Calculated properties

Formula; Case; Theory; Remark; ⁶⁷Zn isotropic hyperfine interaction A_iso [MHz]; Axial component (A∥ − A_iso)/2 of the ⁶⁷Zn hyperfine tensor [MHz]
O1 Zn1; vacancy–lithium defect pair (V(Zn)–Li(Zn)), charge -1, spin 1, about C1 symmetry, nucleus: Zn with 4 O at 1.95 to 1.97 Å, 1.97 Å from the atom with the most spin, the higher in isotropic coupling's size of 2 such; DD-PBE0 on HSE06 geometries; the isotropic part lacks core polarization; -10.3; -0.91